DFT results

| formula | symmetry | system | functional | mean density of states in a window of roughly ±0.2 eV centred on E_F [states/eV per atom] |
|---|---|---|---|---|
| ordered W₀.₅Mo₀.₅C (112̄0) surface | P6̄m2, hexagonal | 4.3 Å film | BLYP | 0.706 |
| TiSi (100) surface | Cmmm, orthorhombic | 14.5 Å film | PW91 | 0.661 |